First-principles data

LDA (VWN) run on hexagonal Sc2NbB6 (P6/mmm, #191) finished: density of states within about 0.2 eV of the Fermi energy = 0.182 states/eV per atom
OFR2 run on orthorhombic PtSi2 (Pnnm, #58) finished: density of states within about 0.2 eV of the Fermi energy = 0.333 states/eV per atom
TM run on Pt2CuGa (Pmmm) finished: density of states within about 0.2 eV of the Fermi energy = 0.256 states/eV per atom, average band velocity magnitude at EF = 8.460 10⁵ m/s
BEEF-vdW run on tetragonal HfZr3Cu2 (P4mm, #99) finished: density of states within about 0.2 eV of the Fermi energy = 0.620 states/eV per atom
hybrid DFT (HSE06) run on hexagonal CaPtAl (P-62m, #189) finished: density of states within about 0.2 eV of the Fermi energy = 0.316 states/eV per atom, Voigt–Reuss–Hill shear modulus = 36.62 GPa, Hill Young's modulus EH = 96.66 GPa, elastic stiffness constant C11 = 124.4 GPa, elastic stiffness constant C12 = 74.08 GPa, elastic stiffness constant C13 = 62.85 GPa
rev-vdW-DF2 run on cubic VFe4Pd (F-43m, #216), lattice fixed to that of NbFe4Pd (remark: doubtful) finished: density of states within about 0.2 eV of the Fermi energy = 1.005 states/eV per atom, spin polarization around the Fermi energy = -8.18 %, maximum site-projected spin moment = 1.884 μ_B
DFT (LDA) run on CrNb (Pm-3m) finished: density of states within about 0.2 eV of the Fermi energy = 0.785 states/eV per atom, average band velocity magnitude at EF = 5.957 10⁵ m/s
DFT (r2SCAN) run on monoclinic AlCu (Cm, #8) finished: density of states within about 0.2 eV of the Fermi energy = 0.196 states/eV per atom, polarization-averaged intraband plasma energy = 5.250 eV, orientationally averaged ρλ figure of merit = 17.12 10⁻¹⁶ Ω m²